orthorhombic SnSi2Ge3 (space group Imm2); GGA-PBEsol; G_VRH 46.87 GPa; Hill-averaged Young's modulus 115.2 GPa; ν (Hill average) 0.229; Vickers hardness HV from an empirical formula 7.077 GPa; polycrystalline longitudinal sound velocity 5.371 km/s
tetragonal In3PAs2 (space group I-4m2); GGA-PBE; enthalpy of formation -0.23 eV/atom
cubic PtInAl (space group F-43m), ε_biax = +2.4% in the (001) plane; GGA-PBEsol; calculated band gap 0.00 eV
tetragonal TaSbS5 (space group I4mm); GGA-PBE; enthalpy of formation -0.18 eV/atom
zinc-blende NbN; DFT-LDA; enthalpy of formation -1.08 eV/atom; vs experiment: NbN (hexagonal): formation enthalpy -56.8 kcal/mol
orthorhombic WMo6 (space group Fmmm); PET-OMat-S (machine-learned potential); enthalpy of formation 0.00 eV/atom
tetragonal BaSrTi2O6 (space group P4/mmm); PBE0; calculated band gap 3.88 eV; vs experiment: Ba0.5Sr0.5TiO3 (alloy, Pm-3m): optical gap 3.2 eV (film, spin-coated at 8000 rpm on Si(100), annealed 850 C, reflectance Tauc plot)
orthorhombic CuTaO3 (space group Cmcm); r²SCAN+rVV10 (remark: doubtful: it relaxed to a cell whose proportions differ from the given one's by over 8%); direction-averaged hole mass mh (harmonic mean) 2.415 m0
orthorhombic GeSc2SeTe3 (space group Imm2); GGA-PBE; calculated lowest direct bandgap 0.405 eV
quartz (SiO2) (space group P3121), external pressure of 10 GPa; Vashishta (force field); lowest optical phonon frequency at Γ (imaginary shown as negative) 144.6 cm-1
trigonal TaSi3C3Sn (space group P3m1); r²SCAN+rVV10; DOS near EF (about ±0.2 eV) 0.479 states/eV per atom
Ga5N4As (space group R3m); GGA-PBEsol; mean atomic volume 13.2 A^3/atom